GaAlWO6 (P-421m) by SevenNet-0+D3(BJ) (machine-learned potential) (remark: without LO-TO splitting) -> highest Γ-point phonon frequency 879 cm-1